Calculated properties

DFT-HSE06 gives the W-Mo-Ru compound WMoRu6 (P-6m2, no. 187) a theoretical electronic band gap of 0.00 eV.
DFT-PBEsol gives calcium bismuth sulfide (CaBi2S4) (C2/m, no. 12) a heat of formation of -0.91 eV/atom.
DFT-r2SCAN gives CsKAg2ZrS4 (P2, no. 3) a mean interatomic distance between potassium and its 18 nearest neighbouring atoms of 3.920 angstrom and a mean interatomic distance between cesium and its 18 nearest neighbouring atoms of 3.956 angstrom.
DFT-r2SCAN gives LiInS (Cmcm) a theoretical minimum vertical band gap of 0.434 eV.
SevenNet-l3i5 (machine-learned potential) gives Ta2Si3C5 (P3m1, no. 156) (uniaxial strain ∥ [0001]: -1.5%) a strain energy of 2.573 meV atom⁻¹ and an applied uniaxial stress (σ > 0 for tension) of -4.582 GPa.
DFT-HSE06 gives Hg3Zn5S5Se3 (P3m1, no. 156) (-1.2% (0001) biaxial strain) an atomic volume of 22.9 Å^3/atom.
LC-ωPBE predicts that barium strontium arsenide (BaSrAs2) (P-6m2, no. 187) has a theoretical minimum vertical band gap of 5.742 eV.
PET-MAD-S 1.6+D3(BJ) (machine-learned potential) gives gallium rhodium fluoride (GaRhF6) (R-3, no. 148) a compression modulus of 59 GPa.
DFT-r2SCAN gives In3GaAsSb3 (R3m, no. 160) a heat of formation of -0.25 eV/atom.
PET-OMat-S (machine-learned potential) predicts that tungsten titanium carbide (W2TiC3) (Cm, no. 8) has an atomic volume of 10.5 Å^3/atom.
r²SCAN+rVV10 gives Ga2Al3P3As2 (R3m, no. 160) (-1% (0001) biaxial strain) a strain energy of 2.607 meV atom⁻¹ and a mean in-plane stress σ∥ (positive = tensile) of -1.997 GPa.
DFT-PBEsol predicts that HgCd3Se2Te2 (Cmm2, no. 35) (remark: without LO-TO splitting) has an ω_max(Γ) of 175 cm-1.
DD-RSH-CAM predicts that ZrSeS4 (P2/m, no. 10) has a theoretical electronic band gap of 1.35 eV.
HISS predicts that the Ti-Ag-In compound Ti2AgIn (P4/mmm, no. 123) has a net magnetic moment μ of 0.50 μ_B/atom.
vdW-DF-C09 predicts that the V-Pd-Au compound VPd2Au (P4/mmm, no. 123) has a heat of formation of -0.21 eV/atom.
DFT (LDA) gives TiGe2O6 (P-31m, no. 162) an atomic volume of 9.5 Å^3/atom.